Crystal & Symmetry & Case & Method & Remark & Result \\
\hline
Ba₃Ca₃Bi₂SbH₃ & R32 & - & AM05 & - & ΔEf -0.76 eV atom⁻¹ \\
SrLaPt₂P₂ & P-3m1 & - & r²SCAN & - & electrical resistivity at 300 K 21.3 μΩ·cm \\
Y₂In & P6₃/mmc & +2.4% strain along [1-100], no Poisson relaxation & vdW-DF3-opt2 & - & calculated bandgap 0.00 eV \\
Zr3RuAl3Sn2 & P-62m & - & PBEsol & - & N(E) within ~0.2 eV of EF 0.620 states/eV per atom; isotropic shear modulus μ (Hill approximation) 52.92 GPa; Young's modulus (Voigt–Reuss–Hill average) 137.6 GPa; elastic stiffness constant C11 156.6 GPa; elastic stiffness constant C12 89.04 GPa; elastic stiffness constant C13 86.11 GPa \\
Mn₃CrAl₂B₄ & Cm & - & PBEsol & - & bulk elastic modulus 243 GPa \\
ordered TiS₀.₅Se₁.₅ & P-3m1 & - & HSE06 & doubtful: it includes the strain energy of another functional's geometry & ΔEf -1.33 eV atom⁻¹ \\
LiIn₂SbTe₂ & I-4m2 & - & TM & - & volume per atom 32.9 Å^3/atom \\
Pb2CdSnTe4 & P4mm & -2.4% biaxial strain in the (110) plane & HSE06 & - & N(E) within ~0.2 eV of EF 0.049 states/eV per atom; total energy per atom referenced to zero strain 14.95 meV per atom; average in-plane stress (tensile positive) -3.295 GPa \\
TaHfC & P-1 & - & HSE06 & - & volume per atom 14.9 Å^3/atom \\
NbCo₂Pt & Fm-3m & - & r2SCAN+SOC & - & N(E) within ~0.2 eV of EF 0.886 states/eV per atom; maximum local spin moment 1.828 μB; max. abs. orbital moment on a single atom 0.063 μB \\
MgNiSb & F-43m & cell parameters taken from InNiSb & WC & - & magnetic moment 0.00 μB per atom \\
L12 PtPd₃ & - & biaxially strained by -2% in the (001) plane & HSE06 & - & volume per atom 14.8 Å^3/atom \\